First-principles data

We ran GW (G0W0 from HSE06) on B5N3PAs (space group Imm2) (at 6 GPa) and found that its theoretical minimum direct energy gap is 1.526 eV.
When RbIrTe<sub>2</sub> (space group P6<sub>3</sub>/mmc) is calculated with MACE-MPA-0+D3(BJ) (machine-learned potential) (remark: without LO-TO splitting), the maximum zone-center phonon frequency (no LO-TO splitting) is 176 cm-1.